compound & symmetry & system & functional & isotropic ¹⁷O hyperfine coupling a [MHz] & axial ¹⁷O hyperfine coupling b (A∥ = a + 2b) [MHz] & quadrupole coupling eQVzz/h of ¹⁷O [MHz] & field-gradient asymmetry η & net spin on the atom (in its Voronoi cell) [electrons] & net p spin on the atom (in its PAW sphere) [electrons] \\
\hline
alpha-quartz SiO2 & P3221 & boron-nitrogen pair (B_Si–N_O), charge +1, spin 1/2, about C1 symmetry, nucleus: O with 2 Si at 1.60 to 1.64 Å, 2.88 Å from the atom with the most spin & DFT-HSE06 & -2.58 & -1.29 & -5.96 & 0.16 & 0.006 & 0.005 \\